DFT results

one-layer-thick CuInP2S6 sheet with a CuInP2S6-type crystal structure, at +1% biaxial strain, relaxed from a polar start, dipole pointing up; r2SCAN meta-GGA (remark: the same calculation in r2SCAN+rVV10 missed its lab check); height of the mobile cation above the layer's middle 1.384 Å
metallic rhodium (Fm-3m, cubic), one phosphorus atom captured by a single vacancy; PBEsol on rescaled r²SCAN geometries (remark: not checked against measurements; it has a very soft mode at the vacancy, so its vibrations are rough); log10 of the vacancy concentration per host atom required to trap 50% of the P at 100 °C -50.6; log10 of the vacancy concentration per host atom required to trap 50% of the P at 400 °C -29.3; log10 of the vacancy concentration per host atom required to trap 50% of the P at 800 °C -19.4
zinc blende aluminium arsenide (F-43m, cubic), substitutional Ir impurity at the Al site (Ir_Al); HSE06 hybrid DFT (remark: spin-orbit coupling matters here, and is left out; less sure for a partly filled d or f shell); ε(0/1+) − Ev 0.68 eV; Ec − ε(0/1+) 1.40 eV; ε(1−/0) − Ev 1.53 eV; Ec − ε(1−/0) 0.56 eV
unsupported 8-cation-layer HfO2 (011) slab cleaved from the monoclinic P21/c phase, at +1.5% biaxial strain, bare; r²SCAN+rVV10 (remark: not checked against measurements); xx component of the bulk stress tensor at equal strain (x along the 5.16 Å in-plane cell vector, positive for tension) 4.92 GPa; bulk in-plane stress normal to the 5.16 Å cell axis at the film's strain (negative if compressive) 4.93 GPa; bulk shear stress magnitude τ at the same strain (in-plane, along the 5.16 Å cell edge) 0.59 GPa; tensile surface stress along the 5.16 Å in-plane lattice vector (compression negative) -2.64 N/m; surface stress perpendicular to the 5.16 Å cell edge (tensile positive) 1.31 N/m; absolute value of the shear surface stress τxy with x parallel to the 5.16 Å lattice vector 0.39 N/m
gold (Fm-3m, cubic), substitutional Mn on the Au site at the 1/2⟨110⟩ 60° dislocation, Burgers vector 1/2⟨110⟩, line along ⟨110⟩, glide plane (111), one defect per 8.7 Å of line; DFT (PBEsol) (remark: the same calculation in r2SCAN missed its lab check in other metals; only the best place tried, as it's hardly bound or is repelled); dislocation binding energy Eb (Eb > 0 means attraction) 0.02 eV
the first intermediate in the aqueous cleavage of the Si-O bond of Si(CH3)(OH)2-OH (a cluster model of a low-k organosilicate) by H3PO4, 3 further explicit waters, etchant at 1 mol/L, associative path; at this point: adduct; B3LYP-D4/C-PCM; Si(central)–O(leaving) bond length 1.685 angstrom
(101) face of alpha-cristobalite SiO2 carrying 4.9 hydroxyls per square nanometre as single silanols, C atom (in C3H9Al; bonded to 3 H and Al; C-Al 1.96 Å; one of 2 alike) of the adsorbed product of the step O-SiMe3* + Al2Me6 → O-Al2Me5* + SiMe4 (earlier: SiMe3(NMe2) binds at O-H and loses NMe2 as HNMe2), coverage 0.61 per nm²; PBEsol ΔSCF on r²SCAN+rVV10 geometries (remark: not checked against measurements; the product may have lower forms); core-level C 1s binding-energy shift (relative to C bonded to 3 H and Al in gaseous Al2Me6) -0.22 eV
surface reaction NiCl2* + SiCl3* ⟶ NiCl* + SiCl4* on the Ni/Si-terminated NiSi(111) slab; RPBE//rev-vdW-DF2 (remark: a lower minimum lies just before the saddle; further bonds break past the saddle); reaction barrier referenced to the separately adsorbed reactants 0.62 eV
gaseous SnMe3(NH2), name: amidotrimethyltin; ωB97M-V//ωB97X-D3(BJ); ΔE_relax (cation, neutral geometry → cation geometry) -0.68 eV
amorphous InGaZnO4 of low density (4.75 g/cm³), In atom (bonded to 5 O; to 6 O without the defect; 2.17 Å from the defect) at an O vacancy (charge +2; the missing O was bonded to 2 In, 1 Ga and 1 Zn; nearest metals Ga at 2.1 Å, In at 2.2 Å, In at 2.7 Å, Zn at 2.9 Å and Ga at 3.1 Å); HSE06 on r²SCAN geometries (remark: such values missed their lab check, which had only other elements; a learned potential made the glass; includes a lasting rearrangement of the glass); C_Q(¹¹⁵In) 406 MHz
gas-phase dissociation ZrCl2(OMe)2⁻ → ZrCl(OMe)2 + Cl⁻; ωB97M-V//ωB97X-D3(BJ) (remark: not checked against measurements); D(0 K) 1.98 eV
reaction CBr2I2(g) + e⁻ → CBr2I⁻(g) + I(g); ωB97M-V//ωB97X-D3(BJ) (remark: not checked against measurements); thermodynamic threshold (T = 0 K) -0.73 eV